CuAgSr2S4 (space group C2/m, monoclinic) | PBEsol | d_avg (S site to first-shell neighbours) 2.306 Å
WMgS4 (space group P2/c, monoclinic) | r²SCAN | d_avg (S site to first-shell neighbours) 2.423 Å
Ag2S3Mo3O16 (space group C2) | r²SCAN | d_avg (S site to first-shell neighbours) 1.633 Å
BiS2 (space group C2/c, monoclinic) | r²SCAN | d_avg (S site to first-shell neighbours) 2.698 Å